First-principles data

## gas-phase dissociative ionization e⁻ + GeH3(NEtMe) → GeH2(NEtMe)⁺ + H + 2 e⁻
ωB97M-V//ωB97X-D3(BJ) results
remark: not checked against measurements
thermochemical threshold energy at 0 K: 9.70 eV

## electron-induced dipolar dissociation of gaseous HfCl4(CO) into Cl⁻ and HfCl3(CO)⁺
ωB97M-V//ωB97X-D3(BJ) results
remark: not checked against measurements
thermochemical threshold energy at 0 K: 8.26 eV

## electron-induced dipolar dissociation (DD) of an isolated Ag(CO) molecule into [CO]⁺ and Ag⁻
B2GP-PLYP-D3(BJ)//ωB97X-D3(BJ) results
remark: not checked against measurements
thermochemical threshold energy at 0 K: 12.94 eV

## the gas-phase dissociative electron attachment e⁻ + BiH → Bi + H⁻
ωB97M-V//ωB97X-D3(BJ) results
remark: not checked against measurements
thermochemical threshold energy at 0 K: 1.48 eV

## gas-phase ion-pair formation e⁻ + InMe(hfac) → In(hfac)⁻ + CH3⁺ + e⁻, hfac: hexafluoroacetylacetonato
B2GP-PLYP-D3(BJ)//ωB97X-D3(BJ) results
remark: not checked against measurements
thermochemical threshold energy at 0 K: 8.85 eV

## the gas-phase ion-pair formation e⁻ + WO2Cl2 → WOCl2⁺ + O⁻ + e⁻
ωB97M-V//ωB97X-D3(BJ) results
remark: not checked against measurements
thermochemical threshold energy at 0 K: 14.17 eV

## gas-phase dissociative electron attachment e⁻ + B(allyl)Cl2 → BCl2⁻ + allyl
ωB97M-V//ωB97X-D3(BJ) results
remark: not checked against measurements
thermochemical threshold energy at 0 K: 2.46 eV

## electron-attachment-induced OH loss from gas-phase Os(OH)2 giving Os(OH)⁻
ωB97M-V//ωB97X-D3(BJ) results
remark: not checked against measurements; a ground state's spin is unsure
thermochemical threshold energy at 0 K: 3.28 eV

## the gas-phase ion-pair formation e⁻ + MoCl3(OiPr) → MoCl3⁻ + OiPr⁺ (rearranged) + e⁻
B2GP-PLYP-D3(BJ)//ωB97X-D3(BJ) results
remark: not checked against measurements
thermochemical threshold energy at 0 K: 6.83 eV

## dissociative electron ionisation of an isolated GaCl(PH3) molecule giving neutral Ga(PH3), Cl⁺ and 2 outgoing electrons
r²SCAN-D4//ωB97X-D3(BJ) results
remark: not checked against measurements
thermochemical threshold energy at 0 K: 17.61 eV

## the gas-phase dissociative ionization e⁻ + BMe2(NSi2H6) → BMe(NSi2H6)⁺ + CH3 + 2 e⁻
PBE0-D3(BJ)//ωB97X-D3(BJ) results
remark: not checked against measurements
thermochemical threshold energy at 0 K: 9.74 eV

## the gas-phase dissociative ionization e⁻ + NOI → NI + O⁺ + 2 e⁻
r²SCAN-D4//ωB97X-D3(BJ) results
remark: not checked against measurements
thermochemical threshold energy at 0 K: 19.27 eV